Calculated properties

Calculations on O⁺ fragment ion production via e⁻ + ReO3(OH) → ReO2(OH) + O⁺ + 2e⁻ in the gas phase with PBE0-D3(BJ)//ωB97X-D3(BJ) (remark: not checked against measurements) yield a reaction threshold energy from thermochemistry at 0 K of 19.73 eV.
Calculations on the gas-phase dissociative electron attachment e⁻ + Si(NMe2)(OMe)3 → Si(OMe)3⁻ + NMe2 with ωB97M-V//ωB97X-D3(BJ) (remark: not checked against measurements) yield a reaction threshold energy from thermochemistry at 0 K of 2.92 eV.
Calculations on the gas-phase dissociative ionization e⁻ + GeHEt2 → GeHEt⁺ + C2H5 + 2 e⁻ with B2GP-PLYP-D3(BJ)//ωB97X-D3(BJ) (remark: not checked against measurements) yield a reaction threshold energy from thermochemistry at 0 K of 10.09 eV.
Calculations on NH2⁻ formation from gaseous TiF(NH2) by electron-induced ion-pair dissociation, leaving TiF⁺ with PBE0-D3(BJ)//ωB97X-D3(BJ) (remark: not checked against measurements) yield a reaction threshold energy from thermochemistry at 0 K of 10.37 eV.
With r2SCAN-D4//ωB97X-D3(BJ), we obtain for the gas-phase dissociative ionization e⁻ + SiH(NHtBu)2 → SiH(NHtBu) + NHtBu⁺ (rearranged) + 2 e⁻ (remark: not checked against measurements) a reaction threshold energy from thermochemistry at 0 K of 7.57 eV.
With CCSD(T)//ωB97X-D3(BJ), we obtain for gas-phase negative ion formation via e⁻ + RhO(OH) → Rh(OH) + O⁻ (remark: not checked against measurements; some of this molecule's thresholds have a large triples correction) a reaction threshold energy from thermochemistry at 0 K of 2.94 eV.
With r2SCAN-D4//ωB97X-D3(BJ), we obtain for dissociative electron capture by gaseous Si(NCO)4 to form the Si(NCO)3⁻ anion and neutral NCO (remark: not checked against measurements) a reaction threshold energy from thermochemistry at 0 K of 2.48 eV.
Calculations on F-atom loss on electron ionization of gaseous SiF2Br2 (products: SiFBr2⁺ + F + 2 e⁻) with PBE0-D3(BJ)//ωB97X-D3(BJ) (remark: not checked against measurements) yield a reaction threshold energy from thermochemistry at 0 K of 14.35 eV.
Calculations on Cl⁺ fragment ion production via e⁻ + ZnCl2(NH3) → ZnCl(NH3) + Cl⁺ + 2e⁻ in the gas phase with r2SCAN-D4//ωB97X-D3(BJ) (remark: not checked against measurements) yield a reaction threshold energy from thermochemistry at 0 K of 17.64 eV.
Calculations on the gas-phase dissociative ionization e⁻ + Ir(acac)(CO)2 → Ir(acac)(CO) + CO⁺ + 2 e⁻ (acac: acetylacetonato) with PBE0-D3(BJ)//ωB97X-D3(BJ) (remark: not checked against measurements) yield a reaction threshold energy from thermochemistry at 0 K of 17.10 eV.
With r2SCAN-D4//ωB97X-D3(BJ), we obtain for the gas-phase dissociative electron attachment e⁻ + TaOCl3 → TaCl3 + O⁻ (remark: not checked against measurements; a ground state's spin is unsure) a reaction threshold energy from thermochemistry at 0 K of 6.77 eV.
Calculations on the O2CH⁻ + Mo(O2CH) fragmentation channel in DEA to gaseous Mo(O2CH)2 with CCSD(T)//ωB97X-D3(BJ) (remark: not checked against measurements) yield a reaction threshold energy from thermochemistry at 0 K of 2.10 eV.
With CCSD(T)//ωB97X-D3(BJ), we obtain for the dissociative attachment of a free electron to SOF3 (gas phase, products SF3⁻ and O) (remark: not checked against measurements) a reaction threshold energy from thermochemistry at 0 K of 0.99 eV.
With ωB97M-V//ωB97X-D3(BJ), we obtain for the gas-phase dissociative ionization e⁻ + MoO2(OEt) → MoO2⁺ + OEt + 2 e⁻ (remark: not checked against measurements; a structure keeps a stray imaginary mode) a reaction threshold energy from thermochemistry at 0 K of 13.02 eV.
With r2SCAN-D4//ωB97X-D3(BJ), we obtain for the gas-phase dissociative ionization e⁻ + Hmmp → CH3OCH2C(CH3)OH⁺ + CH3 + 2 e⁻ (parent molecule: 1-methoxy-2-methyl-2-propanol) a reaction threshold energy from thermochemistry at 0 K of 9.22 eV.
With PBE0-D3(BJ)//ωB97X-D3(BJ), we obtain for the gas-phase dissociative ionization e⁻ + Si(O)MeF → Si(O)Me + F⁺ + 2 e⁻ (remark: not checked against measurements) a reaction threshold energy from thermochemistry at 0 K of 23.64 eV.